Computed values

* tetragonal RbPrTe4 [No. 125]: r2SCAN+rVV10 square root of the per-axis mean-square displacement (MSD) of Rb at 0 K 0.056 Å, square root of the per-axis mean-square displacement (MSD) of Pr at 0 K 0.038 Å, square root of the per-axis mean-square displacement (MSD) of Te at 0 K 0.043 Å
* Tm2S3 [R-3c]: r²SCAN square root of the per-axis mean-square displacement (MSD) of Tm at 0 K 0.034 Å, square root of the per-axis mean-square displacement (MSD) of S at 0 K 0.052 Å
* monoclinic ErBO3 [No. 15]: r²SCAN square root of the per-axis mean-square displacement (MSD) of Er at 0 K 0.029 Å, square root of the per-axis mean-square displacement (MSD) of B at 0 K 0.049 Å, square root of the per-axis mean-square displacement (MSD) of O at 0 K 0.051 Å
* tetragonal Sr2GeO4 [No. 139]: r²SCAN square root of the per-axis mean-square displacement (MSD) of Sr at 0 K 0.037 Å, square root of the per-axis mean-square displacement (MSD) of Ge at 0 K 0.032 Å, square root of the per-axis mean-square displacement (MSD) of O at 0 K 0.056 Å
* Cu2Sc2O5 [Pna21]: r²SCAN square root of the per-axis mean-square displacement (MSD) of Cu at 0 K 0.041 Å, square root of the per-axis mean-square displacement (MSD) of Sc at 0 K 0.042 Å, square root of the per-axis mean-square displacement (MSD) of O at 0 K 0.054 Å
* orthorhombic La2InSbO7 [No. 74]: r²SCAN square root of the per-axis mean-square displacement (MSD) of La at 0 K 0.033 Å, square root of the per-axis mean-square displacement (MSD) of In at 0 K 0.032 Å, square root of the per-axis mean-square displacement (MSD) of Sb at 0 K 0.028 Å, square root of the per-axis mean-square displacement (MSD) of O at 0 K 0.056 Å
* orthorhombic LiCrSnS4 [No. 74]: r²SCAN square root of the per-axis mean-square displacement (MSD) of Li at 0 K 0.088 Å, square root of the per-axis mean-square displacement (MSD) of Cr at 0 K 0.042 Å, square root of the per-axis mean-square displacement (MSD) of Sn at 0 K 0.037 Å, square root of the per-axis mean-square displacement (MSD) of S at 0 K 0.050 Å
* UO2(O2)·4H2O [C2/c]: r2SCAN+rVV10 square root of the per-axis mean-square displacement (MSD) of U at 0 K 0.033 Å, square root of the per-axis mean-square displacement (MSD) of O at 0 K 0.071 Å, square root of the per-axis mean-square displacement (MSD) of H at 0 K 0.138 Å
* scheelite SrWO4 [No. 88]: r²SCAN square root of the per-axis mean-square displacement (MSD) of Sr at 0 K 0.040 Å, square root of the per-axis mean-square displacement (MSD) of W at 0 K 0.031 Å, square root of the per-axis mean-square displacement (MSD) of O at 0 K 0.061 Å
* monoclinic Y2Si4CN6 [No. 14]: r²SCAN square root of the per-axis mean-square displacement (MSD) of Y at 0 K 0.037 Å, square root of the per-axis mean-square displacement (MSD) of Si at 0 K 0.039 Å, square root of the per-axis mean-square displacement (MSD) of C at 0 K 0.047 Å, square root of the per-axis mean-square displacement (MSD) of N at 0 K 0.053 Å
* orthorhombic SrP8N14 [No. 63]: r²SCAN square root of the per-axis mean-square displacement (MSD) of Sr at 0 K 0.043 Å, square root of the per-axis mean-square displacement (MSD) of P at 0 K 0.037 Å, square root of the per-axis mean-square displacement (MSD) of N at 0 K 0.052 Å
* spinel Ni2GeO4: r2SCAN+U square root of the per-axis mean-square displacement (MSD) of Ni at 0 K 0.038 Å, square root of the per-axis mean-square displacement (MSD) of Ge at 0 K 0.033 Å, square root of the per-axis mean-square displacement (MSD) of O at 0 K 0.051 Å
* hexagonal ScTe [No. 194]: r²SCAN square root of the per-axis mean-square displacement (MSD) of Sc at 0 K 0.052 Å, square root of the per-axis mean-square displacement (MSD) of Te at 0 K 0.038 Å
* triclinic K4GeO4 [No. 2]: r²SCAN square root of the per-axis mean-square displacement (MSD) of K at 0 K 0.062 Å, square root of the per-axis mean-square displacement (MSD) of Ge at 0 K 0.040 Å, square root of the per-axis mean-square displacement (MSD) of O at 0 K 0.068 Å
* sodalite-type Ca4Al6O13: r²SCAN square root of the per-axis mean-square displacement (MSD) of Ca at 0 K 0.050 Å, square root of the per-axis mean-square displacement (MSD) of Al at 0 K 0.045 Å, square root of the per-axis mean-square displacement (MSD) of O at 0 K 0.060 Å
* Ba5O(PO4)3 [P63/m]: r²SCAN square root of the per-axis mean-square displacement (MSD) of Ba at 0 K 0.039 Å, square root of the per-axis mean-square displacement (MSD) of P at 0 K 0.043 Å, square root of the per-axis mean-square displacement (MSD) of O at 0 K 0.069 Å
* monoclinic VO(OH)2 [No. 15]: r2SCAN+U+rVV10 square root of the per-axis mean-square displacement (MSD) of V at 0 K 0.039 Å, square root of the per-axis mean-square displacement (MSD) of O at 0 K 0.058 Å, square root of the per-axis mean-square displacement (MSD) of H at 0 K 0.122 Å
* Gd2Cl3 [C2/m]: r2SCAN+rVV10 square root of the per-axis mean-square displacement (MSD) of Gd at 0 K 0.036 Å, square root of the per-axis mean-square displacement (MSD) of Cl at 0 K 0.055 Å
* olivine-type Er2ZnS4: r²SCAN square root of the per-axis mean-square displacement (MSD) of Er at 0 K 0.036 Å, square root of the per-axis mean-square displacement (MSD) of Zn at 0 K 0.049 Å, square root of the per-axis mean-square displacement (MSD) of S at 0 K 0.051 Å
* Li4Sm3Ge4 [Immm]: r²SCAN square root of the per-axis mean-square displacement (MSD) of Li at 0 K 0.083 Å, square root of the per-axis mean-square displacement (MSD) of Sm at 0 K 0.035 Å, square root of the per-axis mean-square displacement (MSD) of Ge at 0 K 0.043 Å
* monoclinic Gd(OH)2Cl [No. 11]: r²SCAN square root of the per-axis mean-square displacement (MSD) of Gd at 0 K 0.034 Å, square root of the per-axis mean-square displacement (MSD) of O at 0 K 0.059 Å, square root of the per-axis mean-square displacement (MSD) of H at 0 K 0.141 Å, square root of the per-axis mean-square displacement (MSD) of Cl at 0 K 0.058 Å
* tetragonal Ni4Ir [No. 87]: r²SCAN square root of the per-axis mean-square displacement (MSD) of Ni at 0 K 0.039 Å, square root of the per-axis mean-square displacement (MSD) of Ir at 0 K 0.028 Å
* cubic Cd3BeSe4 [No. 215]: r2SCAN+rVV10 square root of the per-axis mean-square displacement (MSD) of Cd at 0 K 0.046 Å, square root of the per-axis mean-square displacement (MSD) of Be at 0 K 0.073 Å, square root of the per-axis mean-square displacement (MSD) of Se at 0 K 0.044 Å
* trigonal SrAl2Ge2 [No. 164]: r²SCAN square root of the per-axis mean-square displacement (MSD) of Sr at 0 K 0.043 Å, square root of the per-axis mean-square displacement (MSD) of Al at 0 K 0.054 Å, square root of the per-axis mean-square displacement (MSD) of Ge at 0 K 0.042 Å
* tetragonal MgZnS2 [No. 122]: r²SCAN square root of the per-axis mean-square displacement (MSD) of Mg at 0 K 0.059 Å, square root of the per-axis mean-square displacement (MSD) of Zn at 0 K 0.048 Å, square root of the per-axis mean-square displacement (MSD) of S at 0 K 0.052 Å
* orthorhombic Cd4Se3S [No. 31]: r2SCAN+rVV10 square root of the per-axis mean-square displacement (MSD) of Cd at 0 K 0.048 Å, square root of the per-axis mean-square displacement (MSD) of Se at 0 K 0.046 Å, square root of the per-axis mean-square displacement (MSD) of S at 0 K 0.054 Å
* orthorhombic AuAlSe2 [No. 72]: r2SCAN+rVV10 square root of the per-axis mean-square displacement (MSD) of Au at 0 K 0.042 Å, square root of the per-axis mean-square displacement (MSD) of Al at 0 K 0.054 Å, square root of the per-axis mean-square displacement (MSD) of Se at 0 K 0.045 Å
* YCu3Co4O12 [Im-3]: r2SCAN+U square root of the per-axis mean-square displacement (MSD) of Y at 0 K 0.034 Å, square root of the per-axis mean-square displacement (MSD) of Cu at 0 K 0.034 Å, square root of the per-axis mean-square displacement (MSD) of Co at 0 K 0.032 Å, square root of the per-axis mean-square displacement (MSD) of O at 0 K 0.050 Å
* monoclinic ZnNiP4O12 [No. 15]: r2SCAN+U square root of the per-axis mean-square displacement (MSD) of Zn at 0 K 0.043 Å, square root of the per-axis mean-square displacement (MSD) of Ni at 0 K 0.040 Å, square root of the per-axis mean-square displacement (MSD) of P at 0 K 0.040 Å, square root of the per-axis mean-square displacement (MSD) of O at 0 K 0.059 Å
* hexagonal LaCuIn [No. 189]: r²SCAN square root of the per-axis mean-square displacement (MSD) of La at 0 K 0.039 Å, square root of the per-axis mean-square displacement (MSD) of Cu at 0 K 0.051 Å, square root of the per-axis mean-square displacement (MSD) of In at 0 K 0.040 Å
* hexagonal BaAgBi [No. 194]: r2SCAN+rVV10 square root of the per-axis mean-square displacement (MSD) of Ba at 0 K 0.042 Å, square root of the per-axis mean-square displacement (MSD) of Ag at 0 K 0.047 Å, square root of the per-axis mean-square displacement (MSD) of Bi at 0 K 0.037 Å
* orthorhombic Y3C [No. 71]: r2SCAN+rVV10 square root of the per-axis mean-square displacement (MSD) of Y at 0 K 0.041 Å, square root of the per-axis mean-square displacement (MSD) of C at 0 K 0.065 Å